First-principles data

compound	space group	case	method	calculated smallest direct gap [eV]	median energy of the optical transitions [eV]
TlVF8	Amm2	on the lattice of TlNbF8	evGW0@r2SCAN	5.598	9.986